Calculated properties

NiNb4 (Fmmm)
functional: DFT (r2SCAN)
volume: 16.5 Å³/atom

Mg2PtSi2 (C2/m)
functional: DFT (r2SCAN)
volume: 17.1 Å³/atom

SmSrLiS3 (C2/m)
functional: DFT (r2SCAN)
volume: 23.4 Å³/atom

Pu3ZnK2O12 (P-1)
functional: r²SCAN+U
volume: 17.1 Å³/atom

CeI2F (P6_3/mmc)
functional: r²SCAN+rVV10
volume: 30.5 Å³/atom

CuPt6Fe3 (P2_1/m)
functional: DFT (r2SCAN)
volume: 14.2 Å³/atom

HgTl2Cs2Se4 (P-1)
functional: r²SCAN+rVV10
volume: 34.7 Å³/atom

NbPd3Zn2 (P4/mmm)
functional: DFT (r2SCAN)
volume: 14.6 Å³/atom